Ti2NbV2Fe (C2/m), -4.5% biaxial strain in the (100) plane by r2SCAN meta-GGA -> frequency of the lowest Γ-point optical mode (negative values denote imaginary frequencies) 121.6 1/cm
NaCa2AlS4 (I-42m) by HSE06 hybrid DFT (remark: doubtful: it relaxed to a cell whose proportions differ from the given one's by over 8%) -> calculated energy band gap 4.27 eV
hexagonal InFeO3, at 6 GPa by HSE06 hybrid DFT (remark: not the ground state) -> magnetic moment 1.00 μB/atom
AsSeCl (P3m1), +3% biaxial strain in the (0001) plane, other dimensions held by r2SCAN+D3(BJ) -> calculated energy band gap 1.20 eV